We ran r2SCAN meta-GGA on Cl at a vacancy trap on the O sublattice of tetragonal IrO2 in No. 136 (3 Ir and 5 O around the chlorine atom) and found that its Bader charge of Cl is -0.27 e and its Bader volume of Cl is 14.7 Å³.
When a Cl atom (in BCl2; bonded to B, and to Ti of the surface; one of 2 alike) of the adsorbed product of the step BCl3 → BCl2* + Cl* on bare TiN(100) surface (adsorbed at an areal density of 0.86/nm²) is calculated with r²SCAN on r²SCAN+rVV10 geometries (remark: the product may have lower forms), the Bader charge of Cl (ground state) is -0.71 e, the Bader charge of Cl (with the core hole, counting its charge) is -0.06 e and the adsorbate's gain of Bader electrons with the core hole (which overstates the charge transfer) is 0.61.
We ran r²SCAN on r²SCAN+rVV10 geometries on a Cl atom (bonded to Si of the surface) of reacted SnCl4 (split into Cl3Sn (on Si) and Cl (on Si)) on silicon (100) surface (2×1) whose dimers each carry one hydrogen atom and one OH group, with all the groups on the same side of the row (adsorbed at an areal density of 0.85/nm²) (remark: the surface is metastable, as it has a lower form; other products may be lower) and found that its Bader charge of Cl (ground state) is -0.76 e, its Bader charge of Cl (with the core hole, counting its charge) is -0.02 e and its adsorbate's gain of Bader electrons with the core hole (which overstates the charge transfer) is 0.16.
We ran r²SCAN on r²SCAN+rVV10 geometries on a Cl atom (bonded to 3 Co of the surface; one of 4 alike) of reacted GeCl4 (split into Ge (on Co) and 4 × Cl (on Co)) on clean Co(0001) (adsorbed at an areal density of 1.19/nm²) (remark: other products may be lower) and found that its Bader charge of Cl (ground state) is -0.54 e, its Bader charge of Cl (with the core hole, counting its charge) is -0.04 e, its adsorbate's gain of Bader electrons with the core hole (which overstates the charge transfer) is 0.61 and its range of the initial-state Cl 2p3/2 shifts over the like atoms (highest less lowest) is 0.06 eV.
We ran r²SCAN on r²SCAN+rVV10 geometries on a Cl atom (in Cl3W; bonded to W) of reacted WCl6 (split into Cl3W (on Si and Ti) and 3 × Cl (on Ti)) on clean (001) face of TiSi2 in the C54 structure (adsorbed at an areal density of 0.64/nm²) (remark: the thin slab distorts; the surface is metastable, as it has a lower form; other products may be lower) and found that its Bader charge of Cl (ground state) is -0.54 e.
We ran r²SCAN on r²SCAN+rVV10 geometries on a Cl atom (in Cl3Si; bonded to Si; Cl-Si 2.02 Å) of the adsorbed product of the step Si2Cl6 → SiCl3* + SiCl3* (SiCl3 = trichlorosilyl) on Ru(0001) surface with a 1/4 ML p(2×2) oxygen adlayer in hcp hollow sites (adsorbed at an areal density of 0.99/nm²) (remark: the product may have lower forms) and found that its Bader charge of Cl (ground state) is -0.73 e, its Bader charge of Cl (with the core hole, counting its charge) is -0.04 e and its adsorbate's gain of Bader electrons with the core hole (which overstates the charge transfer) is 0.66.
We ran r2SCAN meta-GGA on a nearest-neighbor Se_S–Cl_S pair in molybdenite (MoS2) in No. 194 (2H polytype, at the measured lattice, charge +1, atom: Cl with 3 Mo at 2.46 Å, part of the defect) and found that its Bader charge of Cl (ground state) is -0.50 e.
When a Cl atom (bonded to Si of the surface; one of 2 alike) of reacted Si2Cl6 (split into Cl4Si2 (on N and Si) and 2 × Cl (on Si)) on β-Si3N4 (0001) surface without adsorbates (adsorbed at an areal density of 0.67/nm²) is calculated with r²SCAN on r²SCAN+rVV10 geometries (remark: the surface is metastable, as it has a lower form; other products may be lower), the Bader charge of Cl (ground state) is -0.75 e, the Bader charge of Cl (with the core hole, counting its charge) is 0.02 e, the adsorbate's gain of Bader electrons with the core hole (which overstates the charge transfer) is 0.20 and the range of the initial-state Cl 2p3/2 shifts over the like atoms (highest less lowest) is 0.06 eV.
We ran r²SCAN on r²SCAN+rVV10 geometries on a Cl atom (bonded to Si, and to Rh of the surface; one of 3 alike) of intact adsorbed SiHCl3 on clean Rh(111) (adsorbed at an areal density of 1.01/nm²) (remark: at best metastable, as a reacted form is lower) and found that its Bader charge of Cl (ground state) is -0.73 e, its Bader charge of Cl (with the core hole, counting its charge) is -0.10 e and its adsorbate's gain of Bader electrons with the core hole (which overstates the charge transfer) is 0.44.
When a Cl atom (in Cl2HSi; bonded to Si; Cl-Si 2.04 Å) of reacted SiHCl3 (split into Cl2HSi (on O) and Cl (on Zn)) on hydroxylated wz-ZnO(0001) (5.6 μ-OH nm⁻²) (adsorbed at an areal density of 0.92/nm²) is calculated with r²SCAN on r²SCAN+rVV10 geometries (remark: the slab has an unscreened polarization field; other products may be lower), the Bader charge of Cl (ground state) is -0.76 e, the Bader charge of Cl (with the core hole, counting its charge) is 0.03 e and the adsorbate's gain of Bader electrons with the core hole (which overstates the charge transfer) is 0.17.
When a Cl atom (bonded to Ta; Cl-Ta 2.25 Å) of intact adsorbed TaCl5 on clean, dimerized Si0.5Ge0.5(100) with p(2x2) dimer buckling (adsorbed at an areal density of 0.82/nm²) is calculated with r²SCAN on r²SCAN+rVV10 geometries (remark: one random arrangement of the alloy; partly dissociated, with a bond stretched by over 18%; less sure, as electrons probably drifted into a level that the hole pulls down), the Bader charge of Cl (with the core hole, counting its charge) is 0.10 e and the adsorbate's gain of Bader electrons with the core hole (which overstates the charge transfer) is 0.38.
When one chlorine atom introduced into the amorphous Ru80P20 structure (in one cell, at the highest saddle of the easiest endless path, with nearby atoms Ru 2.18, Ru 2.22, Ru 2.23, Ru 2.28, Ru 2.54, Ru 2.71 Å away) is calculated with r2SCAN meta-GGA (remark: a learned potential made the glass), the Bader charge of Cl is -0.55 e, the rough partial volume of Cl is 20.4 Å³ and the largest displacement of a host atom (one of Ru) is 0.82 Å.
We ran r²SCAN on r²SCAN+rVV10 geometries on a Cl atom (in Cl3Si; bonded to Si, and to Zr of the surface; Cl-Si 2.26 Å, Cl-surface Zr 2.66 Å) of the adsorbed product of the step SiCl3* → SiCl2* + Cl* (earlier: Si2Cl6 dissociates at its bond to SiCl3; SiCl3 = trichlorosilyl) on bare monoclinic ZrO2(-111) (coverage 0.75 per nm²) (remark: the product may have lower forms) and found that its Bader charge of Cl (ground state) is -0.72 e, its Bader charge of Cl (with the core hole, counting its charge) is -0.03 e and its adsorbate's gain of Bader electrons with the core hole (which overstates the charge transfer) is 0.22.
We ran r2SCAN meta-GGA on Cl at a vacancy trap on the Ti sublattice of tetragonal AlTi in No. 123 (Cl coordinated by 4 Ti and 4 Al, one Al displaced from its lattice site onto the Ti sublattice) (remark: run without spin, though r2SCAN would give the crystal moments) and found that its Bader charge of Cl is -1.02 e and its Bader volume of Cl is 19.0 Å³.
When a Cl atom (in a molecule with no bond to the surface; bonded to W; one of 6 alike) of intact adsorbed WCl6 on a-SiO2 (4.1 OH/nm²) (adsorbed at an areal density of 0.69/nm²) is calculated with r²SCAN on r²SCAN+rVV10 geometries (remark: one small patch, and a learned potential made the glass; the surface is metastable, as it has a lower form), the Bader charge of Cl (ground state) is -0.41 e and the range of the initial-state Cl 2p3/2 shifts over the like atoms (highest less lowest) is 0.71 eV.
We ran r²SCAN on r²SCAN+rVV10 geometries on a Cl atom (in Cl2P; bonded to P) of reacted PCl3 (split into Cl2P (on Hf and O) and Cl (on Hf)) on OH-terminated m-HfO2(-111) (terminal OH: 2.3 nm⁻², bridging OH: 2.3 nm⁻²) (adsorbed at an areal density of 0.76/nm²) (remark: other products may be lower) and found that its Bader charge of Cl (ground state) is -0.55 e, its Bader charge of Cl (with the core hole, counting its charge) is 0.10 e and its adsorbate's gain of Bader electrons with the core hole (which overstates the charge transfer) is 0.18.
When Cl diffusing interstitially in hexagonal TaB2 in No. 191 (highest-energy transition state of (001) in-plane migration, Cl with 2 B and 2 Ta neighbors) is calculated with r2SCAN meta-GGA (remark: the real crystal is probably full of vacancies, unlike this ideal one), the Bader charge of Cl is -1.10 e and the Bader volume of Cl is 12.2 Å³.
We ran r²SCAN on r²SCAN+rVV10 geometries on a Cl atom (bonded to B; accepting an H bond from O; one of 3 alike) of intact adsorbed BCl3 on (10-10) surface of AlN with one OH group bound to each outermost aluminum atom and one hydrogen atom to each outermost nitrogen atom (adsorbed at an areal density of 1.08/nm²) (remark: the surface is metastable, as it has a lower form; a bond of the surface opens) and found that its Bader charge of Cl (ground state) is -0.73 e, its Bader charge of Cl (with the core hole, counting its charge) is 0.02 e, its adsorbate's gain of Bader electrons with the core hole (which overstates the charge transfer) is 0.13 and its range of the initial-state Cl 2p3/2 shifts over the like atoms (highest less lowest) is 0.25 eV.
We ran r²SCAN on r²SCAN+rVV10 geometries on a Cl atom (bonded to Al of the surface) of reacted SiMe3Cl (split into C3H9Si (on O) and Cl (on Al)) on hydroxylated α-Al2O3(0001), with 5.1 terminal OH and 5.1 bridging OH per nm² (coverage 0.73 per nm²) (remark: other products may be lower) and found that its Bader charge of Cl (ground state) is -0.82 e, its Bader charge of Cl (with the core hole, counting its charge) is 0.02 e and its adsorbate's gain of Bader electrons with the core hole (which overstates the charge transfer) is 0.13.